formula	space group	system	functional	remark	E_vac − E_F [eV]
Mn2LaSi2 (101)	I4/mmm	thickness t = 11.1 Å	DFT-PBEsol	-	4.62
dizirconium silicide (Zr2Si)	I4/mcm	(101) surface, thickness t = 6.2 Å	DFT-PBEsol	-	3.34
titanium tribromide (TiBr3)	P-1	free-standing 2D crystal, 1L	DFT (LDA)	-	5.29
rock-salt lead selenide (110)	-	thickness t = 6.6 Å	r2SCAN+rVV10	-	4.44
Mo5Nb (010)	Cmmm	thickness t = 13.3 Å	DFT-PBEsol	-	4.61
HfSeTe	-	Nb_{Hf} in a sheet, 14.3% Nb doping	DFT-PBEsol	doubtful	4.88
Pd2SrAs2 (100)	I4/mmm	thickness t = 8.7 Å	DFT (LDA)	-	4.18
Nb2TaC3 (001)	I4/mmm	thickness t = 6.7 Å	PBEsol+SOC	-	3.54